1. CoMnS (No. 216): PBEsol net spin moment 1.33 μB/atom
2. F4InRu (No. 215): LDA+U net spin moment 0.58 μB/atom
3. Co2CuRu (No. 187): r2SCAN net spin moment 0.90 μB/atom
4. AgMn3N (No. 115): HSE03 net spin moment 0.00 μB/atom